Simulation summary

According to r2SCAN, monoclinic (P21/c) HfO2 with Gd on 3.12% of the cation sites and F on 1.56% of the anion sites (stress-free, one quasi-random Hf31GdO63F cell) (remark: not checked against measurements) has a minimum pseudocubic lattice parameter of 5.130 angstrom, a pseudocubic lattice parameter bpc, with apc ≤ bpc ≤ cpc of 5.191 angstrom and a longest pseudocubic lattice parameter of 5.307 angstrom.

According to r2SCAN, non-ferroelectric orthorhombic Hf0.5Zr0.5O2 with Pbcn symmetry (lattice-matched to the polar phase's (001) plane under -2% biaxial strain, own minimum-energy orientation, cation disorder from a single Hf16Zr16O64 SQS) (remark: not checked against measurements) has a minimum pseudocubic lattice parameter of 4.950 angstrom, a pseudocubic lattice parameter bpc, with apc ≤ bpc ≤ cpc of 5.161 angstrom and a longest pseudocubic lattice parameter of 5.753 angstrom.

According to HSE06, tetragonal (P42/nmc) Hf0.5Zr0.5O2 with Ti on 9.38% of the cation sites (stress-free, one quasi-random Zr15Hf14Ti3O64 cell) (remark: not checked against measurements; the tetragonal cell is distorted, and is tetragonal only on average) has a minimum pseudocubic lattice parameter of 5.048 angstrom, a pseudocubic lattice parameter bpc, with apc ≤ bpc ≤ cpc of 5.084 angstrom and a longest pseudocubic lattice parameter of 5.237 angstrom.

At the LDA level, t-phase ZrO2 (P42/nmc) with 12.5% Al (cation-site basis) and 3.12% compensating O vacancies (O-site basis) (fully relaxed, single Zr28Al4O62 SQS) (remark: not checked against measurements; the tetragonal cell is distorted, and is tetragonal only on average) shows a minimum pseudocubic lattice parameter of 5.001 angstrom, a pseudocubic lattice parameter bpc, with apc ≤ bpc ≤ cpc of 5.031 angstrom and a longest pseudocubic lattice parameter of 5.095 angstrom.

According to r2SCAN+rVV10, polar orthorhombic Hf0.5Zr0.5O2 (space group 29) with cation-site Ca at 3.12% and compensating O vacancies on 1.56% of the O sublattice (lattice-matched to the polar phase's (111) plane under -2% biaxial strain, own minimum-energy orientation, cation disorder from a single Zr16Hf15CaO63 SQS) (remark: not checked against measurements) has a minimum pseudocubic lattice parameter of 5.014 angstrom, a pseudocubic lattice parameter bpc, with apc ≤ bpc ≤ cpc of 5.053 angstrom and a longest pseudocubic lattice parameter of 5.207 angstrom.

At the LDA level, HfO2 with the monoclinic P21/c structure, Nd acceptors on 6.25% of the cation sublattice, O-site vacancies (1.56%) providing charge compensation (lattice-matched to the polar phase's (001) plane under -2% biaxial strain, own minimum-energy orientation, cation disorder from a single Hf30Nd2O63 SQS) (remark: not checked against measurements) shows a minimum pseudocubic lattice parameter of 4.900 angstrom, a pseudocubic lattice parameter bpc, with apc ≤ bpc ≤ cpc of 5.102 angstrom and a longest pseudocubic lattice parameter of 5.303 angstrom.

According to PBEsol, Gd-Ta co-doped Pbcn Hf0.5Zr0.5O2 (3.12 cat.% Gd, 3.12 cat.% Ta) (fully relaxed, single Hf15Zr15GdTaO64 SQS) (remark: not checked against measurements) has a minimum pseudocubic lattice parameter of 4.956 angstrom, a pseudocubic lattice parameter bpc, with apc ≤ bpc ≤ cpc of 5.202 angstrom and a longest pseudocubic lattice parameter of 5.696 angstrom.

At the PBEsol level, t-phase ZrO2 (P42/nmc) with 18.8% Fe (cation-site basis) and 4.69% compensating O vacancies (O-site basis) (fully relaxed, single Zr26Fe6O61 SQS) (remark: not checked against measurements; the tetragonal cell is distorted, and is tetragonal only on average; an electronic state is unsure) shows a minimum pseudocubic lattice parameter of 5.043 angstrom, a pseudocubic lattice parameter bpc, with apc ≤ bpc ≤ cpc of 5.065 angstrom and a longest pseudocubic lattice parameter of 5.132 angstrom.

At the r2SCAN+rVV10 level, antipolar orthorhombic (Pbca) Hf0.5Zr0.5O2 with Nb on 6.25% of the cation sites and N on 3.12% of the anion sites (stress-free, one quasi-random Hf15Zr15Nb2O62N2 cell) (remark: not checked against measurements) shows a minimum pseudocubic lattice parameter of 5.005 angstrom, a pseudocubic lattice parameter bpc, with apc ≤ bpc ≤ cpc of 5.063 angstrom and a longest pseudocubic lattice parameter of 5.232 angstrom.

According to LDA, Hf0.5Zr0.5O2 with the monoclinic P21/c structure, Ga acceptors on 12.5% of the cation sublattice, O-site vacancies (3.12%) providing charge compensation (lattice-matched to the polar phase's (111) plane under -2% biaxial strain, own minimum-energy orientation, cation disorder from a single Hf14Zr14Ga4O62 SQS) (remark: not checked against measurements; the monoclinic phase is strongly distorted) has a minimum pseudocubic lattice parameter of 4.999 angstrom, a pseudocubic lattice parameter bpc, with apc ≤ bpc ≤ cpc of 5.075 angstrom and a longest pseudocubic lattice parameter of 5.266 angstrom.

According to LDA, Hf0.5Zr0.5O2 (Pca2₁) doped with Ti at 6.25% of the cation sublattice (lattice-matched to the polar phase's (111) plane under -1% biaxial strain, own minimum-energy orientation, cation disorder from a single Hf15Zr15Ti2O64 SQS) (remark: not checked against measurements) has a minimum pseudocubic lattice parameter of 4.957 angstrom, a pseudocubic lattice parameter bpc, with apc ≤ bpc ≤ cpc of 4.980 angstrom and a longest pseudocubic lattice parameter of 5.163 angstrom.

At the HSE06 level, monoclinic (P21/c) ZrO2 with Ni on 6.25% of the cation sites and compensating vacancies on 3.12% of the O sites (stress-free, one quasi-random Zr30Ni2O62 cell) (remark: not checked against measurements) shows a minimum pseudocubic lattice parameter of 5.154 angstrom, a pseudocubic lattice parameter bpc, with apc ≤ bpc ≤ cpc of 5.178 angstrom and a longest pseudocubic lattice parameter of 5.319 angstrom.

According to r2SCAN+rVV10, polar orthorhombic (Pca21) HfO2 with Mg on 3.12% of the cation sites and compensating vacancies on 1.56% of the O sites (clamped to the polar phase's (001) plane at -1% biaxial strain, in its own lowest orientation, one quasi-random Hf31MgO63 cell) (remark: not checked against measurements) has a minimum pseudocubic lattice parameter of 4.965 angstrom, a pseudocubic lattice parameter bpc, with apc ≤ bpc ≤ cpc of 5.087 angstrom and a longest pseudocubic lattice parameter of 5.171 angstrom.

According to PBEsol, ZrO2 with the tetragonal P42/nmc structure (film constrained in plane to the (011) net of the polar phase, biaxially strained by -2%, in its own energetically favored orientation) (remark: not checked against measurements) has a minimum pseudocubic lattice parameter of 5.051 angstrom, a pseudocubic lattice parameter bpc, with apc ≤ bpc ≤ cpc of 5.051 angstrom and a longest pseudocubic lattice parameter of 5.152 angstrom.

According to r2SCAN+rVV10, antipolar Pbca-ZrO2 with 3.12% of the host cations replaced by germanium (fully relaxed, single Zr31GeO64 SQS) (remark: not checked against measurements) has a minimum pseudocubic lattice parameter of 5.027 angstrom, a pseudocubic lattice parameter bpc, with apc ≤ bpc ≤ cpc of 5.075 angstrom and a longest pseudocubic lattice parameter of 5.246 angstrom.

According to r2SCAN, Hf0.5Zr0.5O2 with the monoclinic P21/c structure, Sr acceptors on 3.12% of the cation sublattice, O-site vacancies (1.56%) providing charge compensation (lattice-matched to the polar phase's (001) plane under 0% biaxial strain, own minimum-energy orientation, cation disorder from a single Zr16Hf15SrO63 SQS) (remark: not checked against measurements) has a minimum pseudocubic lattice parameter of 5.057 angstrom, a pseudocubic lattice parameter bpc, with apc ≤ bpc ≤ cpc of 5.278 angstrom and a longest pseudocubic lattice parameter of 5.309 angstrom.

At the r2SCAN+rVV10 level, antipolar Pbca-Hf0.5Zr0.5O2 with 6.25% of the host cations replaced by cerium (fully relaxed, single Hf15Zr15Ce2O64 SQS) shows a minimum pseudocubic lattice parameter of 5.042 angstrom, a pseudocubic lattice parameter bpc, with apc ≤ bpc ≤ cpc of 5.092 angstrom and a longest pseudocubic lattice parameter of 5.258 angstrom.

According to r2SCAN+rVV10, tetragonal (P42/nmc) Hf0.5Zr0.5O2 with Ge on 6.25% of the cation sites (clamped to the polar phase's (111) plane at +3% biaxial strain, in its own lowest orientation, one quasi-random Hf15Zr15Ge2O64 cell) (remark: not checked against measurements; the tetragonal cell is distorted, and is tetragonal only on average) has a minimum pseudocubic lattice parameter of 5.077 angstrom, a pseudocubic lattice parameter bpc, with apc ≤ bpc ≤ cpc of 5.138 angstrom and a longest pseudocubic lattice parameter of 5.254 angstrom.

At the PBEsol level, P21/c ZrO2 with 6.25% of the cations replaced by Si and 6.25% by Sn (fully relaxed, single Zr28Si2Sn2O64 SQS) (remark: not checked against measurements; a more distorted form of the stress-free monoclinic phase is lower) shows a minimum pseudocubic lattice parameter of 5.102 angstrom, a pseudocubic lattice parameter bpc, with apc ≤ bpc ≤ cpc of 5.127 angstrom and a longest pseudocubic lattice parameter of 5.355 angstrom.

At the r2SCAN+rVV10 level, orthorhombic antipolar ZrO2 (space group No. 61, Pbca) containing erbium on 12.5% of its cation sites and charge-balancing oxygen vacancies on 3.12% of its O sites (fully relaxed, single Zr28Er4O62 SQS) (remark: not checked against measurements) shows a minimum pseudocubic lattice parameter of 5.090 angstrom, a pseudocubic lattice parameter bpc, with apc ≤ bpc ≤ cpc of 5.134 angstrom and a longest pseudocubic lattice parameter of 5.257 angstrom.

According to PBEsol, cerium-doped tetragonal-phase ZrO2 (P42/nmc), doping level 6.25% of cation sites (lattice-matched to the polar phase's (001) plane under +2% biaxial strain, own minimum-energy orientation, cation disorder from a single Zr30Ce2O64 SQS) (remark: not checked against measurements; the tetragonal cell is distorted, and is tetragonal only on average) has a minimum pseudocubic lattice parameter of 5.152 angstrom, a pseudocubic lattice parameter bpc, with apc ≤ bpc ≤ cpc of 5.179 angstrom and a longest pseudocubic lattice parameter of 5.379 angstrom.

At the PBEsol level, monoclinic (P21/c) ZrO2 with La on 18.8% of the cation sites and compensating vacancies on 4.69% of the O sites (stress-free, one quasi-random Zr26La6O61 cell) (remark: not checked against measurements) shows a minimum pseudocubic lattice parameter of 5.236 angstrom, a pseudocubic lattice parameter bpc, with apc ≤ bpc ≤ cpc of 5.285 angstrom and a longest pseudocubic lattice parameter of 5.361 angstrom.

According to LDA, Si-doped antipolar o-HfO2 (Pbca) with Si on 3.12% of cation sites and 1.56% of O sites vacant without charge compensation (fully relaxed, single Hf31SiO63 SQS) (remark: not checked against measurements) has a minimum pseudocubic lattice parameter of 4.942 angstrom, a pseudocubic lattice parameter bpc, with apc ≤ bpc ≤ cpc of 5.010 angstrom and a longest pseudocubic lattice parameter of 5.179 angstrom.

According to PBEsol, t-phase ZrO2 (P42/nmc) with 6.25% Sc (cation-site basis) and 1.56% compensating O vacancies (O-site basis) (lattice-matched to the polar phase's (111) plane under -3% biaxial strain, own minimum-energy orientation, cation disorder from a single Zr30Sc2O63 SQS) (remark: not checked against measurements; the tetragonal cell is distorted, and is tetragonal only on average) has a minimum pseudocubic lattice parameter of 5.106 angstrom, a pseudocubic lattice parameter bpc, with apc ≤ bpc ≤ cpc of 5.113 angstrom and a longest pseudocubic lattice parameter of 5.246 angstrom.